Calculated properties

formula, symmetry, case, functional, theoretical band gap [eV], experiment
Na3WO3F3, R3, -1.2% uniaxial strain along [0001], HSE06 hybrid DFT, 6.19, -
Sn₂Se₅, "C2/m, No. 12", -, r2SCAN meta-GGA, 0.90, -
Cs₂PtSSe, "Imm2, No. 44", -, rMGGAC, 1.83, -
Sc₆AlGaN₂, "Fm3̄m, No. 225", -, DFT-LDA, 0.00, -
InVO4, Cmcm, +0.8% uniaxial strain along [100], DFT-LDA, 3.04, -
MoAs₂, "P6₃/mmc, No. 194", -, DFT (PBEsol), 0.00, "MoAs2 (C2/m): band gap = 0 eV (a metal, no gap)"
CdI2-type VI₂, -, +1.5% [11̄00] uniaxial strain, GAM, 0.83, -
NaHSe, "R3̄m, No. 166", -, DFT-LDA, 2.43, -
Ir10NiAg, I4/mmm, -, HSEsol, 0.00, -
NbRuMo₂, "Imm2, No. 44", -, HSE12s, 0.00, -
AcRhH₆, "R3̄m, No. 166", -, HSE06 hybrid DFT, 3.19, -
KAuH₃, "I4/mmm, No. 139", -, r2SCAN meta-GGA, 2.00, -
CsAgC₂, "P4₂/mmc, No. 131", -, DFT (PBEsol), 2.32, -
MgZnSe₂, "P4̄m2, No. 115", P = 3 GPa, GLLB-SC, 3.52, -
CaAuB, "P6̄m2, No. 187", in the CaIrB lattice, HISS, 0.00, -
RbLiSO₄, "F4̄3m, No. 216", -, HSE06 hybrid DFT, 6.75, -
Ta2Rh, I4/mcm, -, DFT (PBEsol), 0.00, -
Mg₆CdZnO₈, "P4/mmm, No. 123", -, r2SCAN meta-GGA, 2.07, -
In4Al3P6As, Cm, -, HISS+SOC, 2.51, -
Ru₃Al₅, "Pmm2, No. 25", -, MS-B86bl, 0.00, -
ZnAgIn, "P4/nmm, No. 129", in the AuAgIn lattice, r²SCAN+SOC, 0.00, -
CaZnHgF₆, "Imm2, No. 44", -, DD-PBE0, 6.75, -
Cd3GeI8, R-3m, -, TPSS, 1.87, -
In2SeS, Cm, "+2% uniaxial strain along [010], other dimensions held", DFT-LDA, 0.99, -